DFT-r2SCAN run on K2HgZn2GeTe6 (space group C2/c), (001) surface finished: ionization potential = 4.68 eV
r²SCAN+U with independent particles and r²SCAN+U's gap, where absorption reaches 1 per μm run on LiMoO4Ti (space group P4122) finished: absorption onset (α = 1 μm⁻¹) = 2.35 eV
an optimally tuned hybrid (PBE-based, with a spin-orbit correction) run on AsCuKNaO4 (space group I-4) finished: calculated smallest vertical gap minus fundamental gap at the optimally tuned hybrid level = 0.16 eV
DFT-HSE06 run on MoO2 (space group P31m) finished: electronic dielectric constant = 5.36, min ω_opt(Γ) = 158 1/cm, maximum zone-center phonon frequency with LO-TO splitting = 802 1/cm
r²SCAN+rVV10 run on CaNaS3Tm (space group C2/m) finished: ΔE_f = -2.27 eV per atom
DFT-r2SCAN run on As3Li5MgZn (space group P3m1) finished: average volume per atom = 16.8 A^3/atom
r²SCAN+U run on Cu3GeO11Ta3 (space group R-3c), temperature: 300 finished: κ_L along c at 300 K (r2SCAN+U, phonon BTE) = 2.30 W/(m·K)
Boltzmann equation in PET-MAD, on a structure that the potential relaxed and DFT didn't run on Ruddlesden-Popper Ba2O4Sn, temperature: 300 finished: orientationally averaged κ_ph at T = 300 K from the BTE with MLIP force constants = 6.46 W/(m·K), MLIP-BTE lattice thermal conductivity κ_L in the best-conducting direction at 300 K = 6.96 W/(m·K), Boltzmann-transport lattice thermal conductivity κ_l along the poorest-conducting direction at 300 K from a machine-learned force field = 5.47 W/(m·K), MLIP-based Boltzmann-transport lattice thermal conductivity anisotropy (highest/lowest direction) at 300 K = 1.27, isotopically pure mean κ_L at 300 K (MLIP, BTE) = 6.50 W/(m·K), MLIP-predicted mean relative line width of the phonon modes at 300 K from the Peierls-Boltzmann equation = 2.20 %
r²SCAN's bands fitted to HSE06's (with spin-orbit coupling) run on wurtzite AlSb (space group P63mc), temperature: 900, bands: hse06, carriers: electrons, doping: 19 finished: bandgap of the input band structure (HSE06 with SOC) = 1.39 eV
DFT-r2SCAN run on AgAl5 (space group P63/mmc) finished: magnetic moment per atom = 0.00 μ_B/atom
DFT-r2SCAN run on B6GdMgRu (space group P2/m) finished: thermal-conductivity-weighted median phonon mean free path at 300 K from r2SCAN BTE calculations = 118.5 nm, 4ph scattering rate Γ_4ph normalised by the total rate for heat-carrying modes at 300 K (BTE with r2SCAN force constants) = 2.0 %, r2SCAN gain in phonon thermal conductivity at 300 K with all elements monoisotopic = 10.8 %
DFT-PBEsol run on B2Ta (space group R-3m) finished: ΔE_f = -0.72 eV per atom [experimental value: B2Ta (P6/mmm): formation enthalpy = -50.2 kcal/mol]